Simulation summary

Au2Cl6Re in R-3
functional: r2SCAN+rVV10
remark: not the ground state
magnetic moment: 0.33 μB/atom

CaH4O4Zn, 2D sheet, +0.5% biaxial strain in its plane
functional: DFT (PBE)
conduction-band effective mass: 0.61 m0

C3Hf8N3 in C2/m, -2% biaxial strain in the (001) plane
functional: r2SCAN meta-GGA
DOS near EF (about ±0.4 eV): 0.410 states/eV per atom
E(ε) − E(0): 13.94 meV atom⁻¹
average in-plane stress (tensile positive): -8.727 GPa

In3GaP4 in Amm2, -1.5% biaxial strain in the (001) plane
functional: DFT-LDA
conduction-band effective mass: 0.06 m0

Pt2RuIrSi4 in Pm, at 12 GPa
functional: PW91
DOS near EF (about ±0.2 eV): 0.245 states/eV per atom
largest single-site spin moment (m_max): 0.001 μB

O7Sc2Ti2 in C2/m, +1.5% biaxial strain in the (010) plane, other dimensions held
functional: r2SCAN meta-GGA
remark: doubtful
directionally averaged hole effective mass (harmonic mean): 1.620 m0

TiCo6Ge6 in P6/mmm
functional: DFT-LDA
DOS near EF (about ±0.4 eV): 0.758 states/eV per atom

cubic caesium lead bromide in Pm-3m
functional: DFT-LDA
cell parameter a: 5.786 Å
ρ: 4.970 g/cm3
mean nearest-neighbour (NN) spacing: 3.133 Å
minimum distance from Cs to its nearest neighbors: 4.092 Å
largest Cs–ligand distance in the first coordination shell: 4.092 Å
lab value: a = 5.874 Å (cubic perovskite); CsPbBr3 (orthorhombic, Pnma): density 4.87 g/cm³ (300 K)

Ag2SbPS4 in C2/m
functional: PET-OMAD-S (machine-learned potential)
volume: 18.5 Å³/atom

HfO8Ti2V in Cmm2, -0.5% biaxial strain in the (100) plane
functional: LAK
largest single-site spin moment (m_max): 0.966 μB

AlIrRuTi in P4mm, +1.2% biaxial strain in the (110) plane
functional: MACE-MPA-0 (machine-learned potential)
remark: without LO-TO splitting
highest phonon wavenumber at q = 0 (without LO–TO splitting): 351 1/cm

InGa4As5 in I-4
functional: HSE06@PBE
calculated electronic band gap: 0.96 eV
lab value: Ga0.8In0.2As (alloy, F-43m): band gap 1.13 eV (film, 300 K, direct; epitaxial single crystal on (100) GaAs, n = 1e17-1e18 cm-3, electroreflectance)